DFT results

Task: estimate the DFT-HSE06 result for O1 Zr3 (R-3c) (+0.75% [11-20] uniaxial strain).
Answer: density of states within about 0.2 eV of the Fermi level 0.259 states/eV per atom, energy relative to the unstrained cell 0.503 meV/atom and uniaxial stress, positive in tension 1.248 GPa

Task: estimate the DFT (LDA) result for Pd2AgCu2In (P-6m2) (at 16 GPa).
Answer: density of states within about 0.2 eV of the Fermi level 0.339 states/eV per atom

Task: estimate the DFT-HSE06 result for CoPtAl2 (P21) (-1.5% uniaxial strain along [100]).
Answer: density of states within about 0.2 eV of the Fermi level 0.180 states/eV per atom, spin polarisation near the Fermi level -41.59 % and largest spin moment on one atom 1.517 μB

Q: What does r²SCAN+D3(BJ) give for F6 N1 O2 Pt1 (Cmmm) (external pressure of 4 GPa)?
A: The density of states within about 0.2 eV of the Fermi level is 0.515 states/eV per atom, the spin polarisation near the Fermi level is -93.20 % and the largest spin moment on one atom is 0.465 μB.

Task: estimate the rSCAN result for cupric oxide (P4_2/mmc) (ε_biax = +2.25% in the (110) plane).
Answer: density of states within about 0.2 eV of the Fermi level 0.553 states/eV per atom and mean Fermi velocity 3.002 10⁵ m/s

Q: What does DFT-PBEsol give for uranium borocarbide (Cmcm) (ε_biax = +0.8% in the (001) plane)?
A: The density of states within about 0.2 eV of the Fermi level is 1.155 states/eV per atom, the energy relative to the unstrained cell is 2.292 meV/atom and the mean in-plane stress, positive in tension is 3.704 GPa.

Q: What does optPBE-vdW give for Ge1 Mo3 Si5 (I4mm) (ε_biax = -1% in the (110) plane)?
A: The density of states within about 0.2 eV of the Fermi level is 0.090 states/eV per atom, the energy relative to the unstrained cell is 4.347 meV/atom and the mean in-plane stress, positive in tension is -5.003 GPa.

Task: estimate the mBEEF result for Al3 Hf3 Pd1 Rh2 (P-62m).
Answer: density of states within about 0.2 eV of the Fermi level 0.456 states/eV per atom

Q: What does LDA (VWN) give for Fe2 Si1 Zn1 (P4/mmm) (+4.5% [001] uniaxial strain)?
A: The density of states within about 0.2 eV of the Fermi level is 1.011 states/eV per atom, the mean Fermi velocity is 2.657 10⁵ m/s, the spin polarisation near the Fermi level is -57.92 % and the largest spin moment on one atom is 0.710 μB.

Task: estimate the DFT-r2SCAN result for Al5 Ni4 Pt1 (P4/mmm).
Answer: density of states within about 0.2 eV of the Fermi level 0.393 states/eV per atom

Task: estimate the DFT-PBEsol result for Ga1 Mg4 Pt2 Sn1 (P-6m2) (+0.5% [1-100] uniaxial strain).
Answer: density of states within about 0.2 eV of the Fermi level 0.185 states/eV per atom, energy relative to the unstrained cell 0.140 meV/atom and uniaxial stress, positive in tension 0.501 GPa

Task: estimate the OFR2 result for Al3 Nb1 Ru4 (P4/mmm).
Answer: density of states within about 0.2 eV of the Fermi level 0.538 states/eV per atom